Formula & Space group & Case & Functional & Remark & Surface energy [J/m2] \\
\hline
monoclinic MgSSe$_{3}$Zn$_{3}$ & Cm, #8 & (010)-oriented surface, film thickness 10.0 Å & MS1 & doubtful: it includes the strain energy of another functional's geometry & 0.38 \\
tetragonal AsBiLaNi$_{2}$ & P4/nmm, #129 & (100)-oriented surface, film thickness 6.6 Å & DFT-r2SCAN & doubtful: the cells may differ in a second way, such as a distortion that only some of them made, so their differences needn't come from the stated change & 0.91 \\
hexagonal B$_{6}$ScV$_{2}$ & P6/mmm, #191 & (10$\bar{1}$0)-oriented surface, film thickness 4.5 Å & DFT-r2SCAN & - & 4.17 \\
monoclinic As$_{4}$GaIn$_{4}$Sb & Cm, #8 & (010)-oriented surface, film thickness 8.6 Å & MACE-MPA-0+D3(BJ) (machine-learned potential) & - & 0.62 \\
Ti2Se3 & R-3c & (10-11) surface, 10.3 Å film & DFT (LDA) & doubtful: it includes the strain energy of another functional's geometry & 1.04 \\
Ti2TaCu6 & P6/mmm & (10-10) surface, 12.6 Å film & DFT-PBEsol & - & 2.46 \\
orthorhombic bismuth indate (BiInO$_{3}$) & Pna2$_{1}$, #33 & (100)-oriented surface, film thickness 11.9 Å & MACE-MPA-0 (machine-learned potential) & - & 0.72 \\
tetragonal CaRbSb & P4/nmm, #129 & (100)-oriented surface, film thickness 13.3 Å & vdW-DF3-opt2 & doubtful: it includes the strain energy of another functional's geometry & 0.51 \\
Na2Li2SrP2 & R-3m & (11-20) surface, 6.6 Å film & r2SCAN+D3(BJ)-ATM & - & 0.90 \\
monoclinic CO$_{5}$Ti$_{4}$ & C2/m, #12 & (100)-oriented surface, film thickness 18.3 Å & DFT-HSE06 & doubtful: it includes the strain energy of another functional's geometry & 0.68 \\
MnRh2Ga & Fm-3m & (110) surface, 8.4 Å film & DFT-HSE06 & doubtful: it includes the strain energy of another functional's geometry & 1.88 \\
monoclinic Ba$_{3}$Ge$_{2}$Zn$_{4}$ & C2/m, #12 & (110)-oriented surface, film thickness 16.5 Å & HISS & doubtful: it includes the strain energy of another functional's geometry & 0.78 \\